Computed values

crystal	symmetry	case	functional	theoretical minimum direct band gap [eV]	observed
AlInN2	P3m1, no. 156	-4.5% [0001] uniaxial strain	GW (G0W0 from PBE)	2.168	Al0.5In0.5N (alloy, wurtzite, P63mc): optical gap = 2.56 eV (film, sputtered on sapphire, degenerate n-type 10^20-10^21 cm-3, Burstein-Moss shifted)